compound, symmetry, system, functional, result, experiment
BeAg24Si7O32, "R3, #146", -, r²SCAN, volumetric mass density 6.65 g/cc; E_hull (compound itself excluded from the hull) 51 meV per atom; energy of cohesion 4.20 eV atom⁻¹; electronic DOS g(EF) 0.38 per eV per atom, -
NaOH·H2O, "Pbca, #61", -, r2SCAN+rVV10, volumetric mass density 1.86 g/cc; E_hull (compound itself excluded from the hull) 13 meV per atom; energy of cohesion 3.59 eV atom⁻¹, "density = 1710 kg/m³, or 1.71 g/cm³"
BeHfN2, P3m1, -, GGA-PBEsol, volumetric mass density 8.73 g/cc; E_hull (compound itself excluded from the hull) 147 meV per atom, -
CrSrN2, "P2_1/c, #14", -, r²SCAN, volumetric mass density 4.69 g/cc; E_hull (compound itself excluded from the hull) 82 meV per atom; energy of cohesion 4.67 eV atom⁻¹, -
In2Ti3O7, P21/m, -, rev-vdW-DF2, volumetric mass density 4.68 g/cc; E_hull (compound itself excluded from the hull) 45 meV per atom, -
RhCaTe3, "P2_1/c, #14", -, r²SCAN, volumetric mass density 6.10 g/cc; E_hull (compound itself excluded from the hull) 123 meV per atom; energy of cohesion 3.79 eV atom⁻¹; electronic DOS g(EF) 0.35 per eV per atom, -
Sn3Au2, "P6_3/mmc, #194", -, r²SCAN, volumetric mass density 10.22 g/cc; E_hull (compound itself excluded from the hull) 30 meV per atom; energy of cohesion 3.37 eV atom⁻¹; electronic DOS g(EF) 0.40 per eV per atom, -
Be2ZnHgTe4, "P222_1, #17", -, r2SCAN+rVV10, volumetric mass density 6.24 g/cc; E_hull (compound itself excluded from the hull) 18 meV per atom; energy of cohesion 2.91 eV atom⁻¹, -
AlBeCdAgS4, "I-4, #82", -, r2SCAN+rVV10, volumetric mass density 4.02 g/cc; E_hull (compound itself excluded from the hull) 18 meV per atom; energy of cohesion 3.99 eV atom⁻¹, -
marcasite iron ditelluride, "Pnnm, #58", -, r²SCAN, volumetric mass density 8.13 g/cc; E_hull (compound itself excluded from the hull) 22 meV per atom; energy of cohesion 3.13 eV atom⁻¹, "density = 8.094 g/cm³ (frohbergite, X-ray), cohesive energy = 3.02 eV per atom (atomization enthalpy at 298 K, from formation enthalpy)"
Re2CrN2, "P6_3/mmc, #194", spin polarization neglected, r²SCAN, volumetric mass density 14.88 g/cc; energy of cohesion 5.83 eV atom⁻¹; electronic DOS g(EF) 0.671 per eV per atom, -
Cu3S2, "Ia-3, #206", -, r²SCAN, volumetric mass density 5.41 g/cc; E_hull (compound itself excluded from the hull) 20 meV per atom; energy of cohesion 3.77 eV atom⁻¹; electronic DOS g(EF) 0.63 per eV per atom, -